{"formula": "GaN (gallium(III) nitride)", "case": "Mn_{i} defect, Δμi = 0 for all elements, relative to the elemental phases", "xc": "rev-vdW-DF2 with HSE06 band edges", "remark": "a lower state may be missing; not checked against measurements", "E_form (EF at midgap) [eV]": 4.44, "defect charge state q (EF at midgap) [e]": 2}
{"formula": "partially Br-substituted Si(110):H (one H per top Si atom, 4.8 H nm⁻² exchanged for Br)", "case": "cell area 1.25 nm²", "xc": "r2SCAN+rVV10", "remark": "from a provisional projection", "ICOHP(Br-Si), mean for added Br bonded to 1 Si [eV]": -6.10, "average Br–Si ICOBI of added Br atoms coordinated to 1 Si": 0.90}
{"formula": "hexafluorobutadiene adsorbed on fluorinated β-Ga2O3(010), with 2.9 terminal F and 8.7 bridging F per nm²", "case": "coverage 0.73 per nm², intact", "xc": "RPBE-D3//r2SCAN+rVV10", "remark": "not checked against measurements; the surface is metastable, as it has a lower form", "electronic adsorption energy ΔE_ads, exothermic negative [eV]": -0.33}
{"formula": "bare ruthenium(0001)", "case": "inhibitor layer of acetic acid (bound by AcOH → C2H3O2* + ½ H2), supercell area of 1.57 nm²", "xc": "rev-vdW-DF2//r2SCAN+rVV10", "remark": "r2SCAN+rVV10 missed its lab check on layers' densities and losses; its electronic state is in doubt", "incremental reaction energy per molecule from 7.6 to 8.3 molecules per nm² [eV]": 0.67}